First-principles data

We ran vdW-DF3-opt1 on V4W in I4/m and found that its density of states within about 0.2 eV of the Fermi level is 1.400 states/eV per atom.

We ran r2SCAN+SOC on La₂Ge₂Se in No. 166 (shear strain of +0.75% between the [0001] and [11-20] directions) and found that its density of states within about 0.2 eV of the Fermi level is 0.349 states/eV per atom.

When La₆As₃P in No. 8 (+1% uniaxial deformation along [100]) is calculated with HISS, the density of states within about 0.2 eV of the Fermi level is 0.425 states/eV per atom, the energy relative to the unstrained cell is 0.613 meV/atom and the uniaxial stress, positive in tension is 0.578 GPa.

We ran WC on L10 NiFe in P4/mmm and found that its density of states within about 0.2 eV of the Fermi level is 0.652 states/eV per atom, its mean Fermi velocity is 4.429 10⁵ m/s, its spin polarisation near the Fermi level is -42.30 % and its largest spin moment on one atom is 2.638 μB. Experiment gives Fe0.5Ni0.5 (alloy, Fm-3m) an ordered moment of 2.6 μB (for Fe, neutron diffraction and magnetometry).

When SnFe3Ge2 in P6/mmm (-1.5% uniaxial strain along [11-20]) is calculated with HSE06, the density of states within about 0.2 eV of the Fermi level is 0.293 states/eV per atom, the spin polarisation near the Fermi level is -4.24 %, the largest spin moment on one atom is 2.892 μB, the energy relative to the unstrained cell is 2.388 meV/atom and the uniaxial stress, positive in tension is -3.043 GPa.

We ran r2SCAN-L on Ge₄Sn in No. 12 and found that its density of states within about 0.2 eV of the Fermi level is 0.019 states/eV per atom.

We ran HISS on ZrHfSn in No. 129 and found that its density of states within about 0.2 eV of the Fermi level is 0.582 states/eV per atom.

We ran PBEsol on Pt4Si3Ge in Pm (-2% uniaxial strain along [001]) and found that its density of states within about 0.2 eV of the Fermi level is 0.230 states/eV per atom, its energy relative to the unstrained cell is 3.444 meV/atom and its uniaxial stress, positive in tension is -3.593 GPa.